| crystal | space group | case | theory | remark | result | experimental value |
|---|---|---|---|---|---|---|
| NiCr3O6 | R3 | - | DFT-HSE06 | - | calculated bandgap energy 1.76 eV | - |
| Ti4CN3 | Pm-3m, no. 221 | - | DFT-r2SCAN | - | density ρ 5.30 g cm⁻³; decomposition energy (negative if stable) 5 meV per atom; E_coh 6.82 eV atom⁻¹; DOS at E_F 0.36 per eV per atom | - |
| TiRuO4 | P4/mmm, no. 123 | - | DFT-r2SCAN | - | E_f -2.01 eV atom⁻¹ | - |
| Na4LiMnOF5 | R3m, no. 160 | - | r²SCAN+U | - | magnetic moment 0.00 μB/atom | - |
| ZnBe3Mo4N8 | R3m, no. 160 | - | DFT-PBEsol | - | bulk elastic modulus 283 GPa | - |
| ErMnO3 | Pnma | - | DFT-HSE06 | 4f levels left out | calculated bandgap energy 2.92 eV | ErMnO3 (hexagonal, P63cm): band gap 1.6 eV (approximate value) |
| LiSi2B | P42/nmc, no. 137 | (201) face | DFT-r2SCAN | - | γ_surf 1.56 J/m^2 | - |
| SbBSeS3 | P21/c, no. 14 | - | DFT-r2SCAN | - | E_f -0.32 eV atom⁻¹ | - |
| V3Mn2Fe | P-3m1 | - | DFT-PBEsol | - | atomic volume 11.4 Å³ per atom | - |
| Ba3B2 | Cmcm | - | DFT-r2SCAN | - | E_f -0.10 eV atom⁻¹ | - |
| BaMo2(P2O7)2 | C2/c, no. 15 | - | r²SCAN+U | - | density ρ 4.03 g cm⁻³; decomposition energy (negative if stable) -23 meV per atom | - |
| Co2Sc2Se5 | Cm, no. 8 | - | r²SCAN+rVV10 | - | ferromagnetic stabilization energy relative to the lowest competing magnetic order -178 meV per magnetic atom | - |